Task: estimate the r2SCAN result for the (010) facet of orthorhombic AsScTe (Pnma) (t_film = 9.7 Å).
Answer: work function 4.67 eV

Q: What does LDA give for the S_O defect in scheelite-type calcium molybdate (1/16 substitution) (remark: doubtful: it includes the strain energy of another functional's geometry)?
A: The substitution energy is 3.84 eV.

Q: What does HSE06 give for the Pd_Te defect (3-fold site) in rhombohedral As2GeTe4 (R-3m) (1/16 substitution)?
A: The computed gap between filled and empty levels is 0.094 eV.

Task: estimate the r2SCAN+D3(BJ)-ATM result for the (100) facet of monoclinic Ag7In3 (C2/m) (t_film = 7.3 Å).
Answer: work function 4.33 eV

Q: What does SevenNet-l3i5+D3(BJ) (machine-learned potential) give for tetragonal BaBiCdF (P4/nmm) (remark: without LO-TO splitting)?
A: The top optical phonon is 222 cm-1.

Q: What does HSE06 give for a (10-10) film of Ca2Cu3 (thickness ~11 Å, Sr replacing the outermost Ca atoms)?
A: The work function is 2.83 eV.

Q: What does r2SCAN give for the Mn_Hf defect (14-fold site) in orthorhombic CGaHf3 (Cmcm) (doped with 8.33% manganese) (remark: doubtful: the run may have ended in a false, metastable or unconverged electronic or spin state)?
A: The density of states within about 0.4 eV of the Fermi level is 0.613 states/eV per atom, the net spin moment of the cell is 0.025 μB and the largest spin moment on one atom is 0.003 μB.

Q: What does MACE-MPA-0 (machine-learned potential) give for Sr3Pd2Ge4 (C2/m)?
A: The bulk modulus is 51 GPa.

Q: What does r2SCAN give for the (100) facet of monoclinic CaNi3Sb2 (C2/m) (t_film = 14.2 Å)?
A: The work function is 4.08 eV.

Q: What does r2SCAN give for the (110) facet of tetragonal Fe5NbV4 (P4/mmm) (t_film = 4.0 Å) (remark: doubtful)?
A: The work function is 4.34 eV.

Q: What does PBEsol give for Pt6Pd2Cu (P-6m2)?
A: The bulk modulus is 250 GPa.

Task: estimate the PET-OMAD-S (machine-learned potential) result for triclinic Ag2AsBi5Si4 (P1).
Answer: bulk modulus 24 GPa

Task: estimate the PBEsol result for RuAg6Pd2 (Immm).
Answer: net moment 0.21 μB/atom

Q: What does MACE-MPA-0 (machine-learned potential) give for triclinic Fe6Ni4PdPt3 (P1)?
A: The transverse speed of sound in a polycrystal is 2.454 km/s and the elastic Debye temperature is 348.8 K.

Q: What does SevenNet-0 (machine-learned potential) give for the Ni_Cu defect (6-fold site) in hexagonal Cu4PtSr (P-6m2) (1/24 substitution)?
A: The substitution energy is 0.13 eV.

Q: What does r2SCAN give for the v_Te (q = 0) defect in rhombohedral ordered ScTe0.5Se0.5 (R-3m) (simulation box of 28 atoms)?
A: The mean outward shift of the defect site's first shell of neighbours is -0.079 Å and the largest shift of a host atom is 0.092 Å.